{"formula": "H4Mg4NiSi", "sg": "Amm2", "xc": "r2SCAN meta-GGA", "mass density [g/cm³]": 2.35, "E_compound − E_competing phases [meV per atom]": 59, "E_coh [eV/atom]": 2.79}
{"formula": "O1-CoO2", "sg": "P-3m1", "xc": "r²SCAN+rVV10", "mass density [g/cm³]": 5.22, "E_compound − E_competing phases [meV per atom]": 140, "E_coh [eV/atom]": 4.61}